Calculated properties

r²SCAN predicts that CuPtTiMg (F-43m, #216) (remark: metallic, and in good metals electrons carry most of the heat) has a Wiedemann–Franz estimate of κe at room temperature of 19 W/(m K), a Pugh's ratio B/G of 2.68, a vl of 4.85 km s⁻¹, a transverse sound velocity of 2.42 km s⁻¹, a mean sound speed of 2.72 km s⁻¹, a Debye temperature TD of 328 K and a κL,min of 0.89 W/(m K).

r²SCAN gives Rh2LaB2 (I4/mmm, #139) a DOS at EF of 0.30 per eV per atom.

r2SCAN+rVV10 gives C11H12Cl2 (P-1, #2) a bulk elastic modulus of 10 GPa.

r²SCAN gives In2AgMgSr (Imm2, #44) a ⟨q_Bader⟩(Sr) of 1.39 e, a ⟨q_Bader⟩(Mg) of 1.39 e, a ⟨q_Bader⟩(Ag) of -1.24 e and a ⟨q_Bader⟩(In) of -0.77 e.

r²SCAN gives Ca2Ir2Ga (Immm) a V/N of 20.4 Å³/atom.

r2SCAN+rVV10 predicts that BaLaBi2Se6 (P21/c) has a NN Se–Se separation of 2.44 angstrom, a minimum Bi–Se interatomic distance of 2.72 angstrom, a minimum La–Se interatomic distance of 3.04 angstrom and a minimum Ba–Se interatomic distance of 3.24 angstrom.

r²SCAN predicts that Sc2Gd2Ge2O (I4/mmm, #139) has an unscreened plasma energy of the conduction electrons of 2.28 eV, a smallest principal Drude plasma energy ħω_p of 1.83 eV, a lowest plasmon energy of 14.72 eV, a total solar absorptance of an opaque surface of 56 %, a daylight transmittance of a 10 nm film of 32 % and a width of the energy range where the principal components of Re ε differ in sign of 0.00 eV.

r²SCAN predicts that Rh2RuYB (P4/mmm, #123) has a main component Vzz of the EFG tensor at Rh of 5.04 ×10²¹ V/m², an EFG asymmetry parameter η at the Rh site of 0.73, a main component Vzz of the EFG tensor at B of -0.21 ×10²¹ V/m², an EFG asymmetry parameter η at the B site of 0.00, a B quadrupolar coupling constant CQ (absolute value) of 0.203 MHz and a highest-frequency B NQR line of 0.101 MHz.

r2SCAN shifted to the HSE06 gap gives ScRa2O3Cl (P4/nmm, #129) a long-wavelength limit of the optical refractive index n∞ of 1.92, an electronic dielectric constant of 3.69, a refractive index at 589 nm of 1.95, a birefringence Δn at long wavelengths of 0.023, a birefringence at 589 nm of 0.024 and a Vd of 41.

r²SCAN gives Ga2PtNiCo2Mn2 (P-4m2, #115) a N(EF) with SOC of 0.26 per eV per atom.

r²SCAN gives NiFeV6 (Pm-3, #200) a ΔHf of -0.13 eV atom⁻¹.

r2SCAN+rVV10 predicts that PaMg2Cs3S6 (C2/m, #12) has an electron effective mass at 10° from [101] of 44 mₑ.

r²SCAN predicts that YPdSi (Pmmn) has an Y 4d orbital occupancy per atom of 2.1, an occupied Y 4d band center relative to the Fermi level of -2.75 eV, a Pd 4d orbital occupancy per atom of 9.2, an occupied Pd 4d band center relative to the Fermi level of -3.76 eV, a Si 3p orbital occupancy per atom of 3.1 and an occupied Si 3p band center relative to the Fermi level of -2.98 eV.

r²SCAN gives Mo4Nb2Ti5 (P-1, #2) an ε2 at 3 eV excluding the intraband (Drude) term of 17 and an ε2 at 5 eV excluding the intraband (Drude) term of 13.

r2SCAN+U gives CuLi6B4O10 (P-1, #2) a Cu 3d orbital occupancy per atom of 9.2, a mean energy of the filled copper 3d states measured from the valence band edge of -3.35 eV, a B 2p orbital occupancy per atom of 1.1, a mean energy of the filled boron 2p states measured from the valence band edge of -5.04 eV, an O 2p orbital occupancy per atom of 5.1 and a mean energy of the filled oxygen 2p states measured from the valence band edge of -3.28 eV.

HSE06 predicts that AlPNCl5 (P-1, #2) has a calculated Eg^dir of 5.53 eV and a calculated band-gap energy (incl. SOC) of 5.50 eV.